SevenNet-0+D3(BJ) (machine-learned potential) run on HfSnS2Se2 in Pm, monoclinic finished: formation energy = -1.00 eV/atom
PBEsol run on CsCl-type YIr, (1 1 0) face, d_slab = 4.8 Å (remark: doubtful) finished: density of states within about 0.2 eV of the Fermi level = 0.405 states/eV per atom
PBE run on Ru3Rh in Pmmn, orthorhombic finished: lattice constant a = 2.722 Å, lattice constant b = 4.303 Å, lattice constant c = 9.434 Å, density = 12.20 g/cm³, mean distance to the nearest neighbour = 2.663 Å, shortest distance between two atoms = 2.660 Å
PBEsol run on ordered Sn0.125Si0.875C in Pm, monoclinic, neutral silicon vacancy defect (v(Si)) (site 4 of 7), relative to the pure elements, supercell of 32 atoms finished: formation energy = 7.41 eV